DFT results

r2SCAN+rVV10 run on a Si dangling bond (backed by two N and one O) near the interface of Si4O5N2 on Si(001), 1.9 Å into the amorphous Si4O5N2 from interface 1, total charge 0, reaction: Si-H + H2S → Si-SH + H2 (remark: one path at one site in one model; an end point may not be fully relaxed; not checked against measurements) finished: initial-state energy relative to the isolated neutral passivated site and gas-phase H₂S = -0.38 eV, relative energy of the transition structure (zero: neutral passivated defect alone + gaseous H₂S) = 1.81 eV